When Ir2RuNb (P4/mmm, #123) is calculated with r²SCAN, the average volume per atom is 14.7 Å³/atom.